First-principles data

When LaGaGe (No. 109) is calculated with DFT-r2SCAN, the E_f is -0.9 eV per atom. We ran optB86b-vdW on Ti2HfCN2 (Imm2) (remark: doubtful: it includes the strain energy of another functional's geometry) and found that its E_f is -1.6 eV per atom. When In5GaBi6 (No. 115) is calculated with PET-OMAD-S (machine-learned potential), the E_f is 0.0 eV per atom. We ran PET-OMat-S (machine-learned potential) on CoCuAl6 (No. 187) and found that its E_f is -0.2 eV per atom.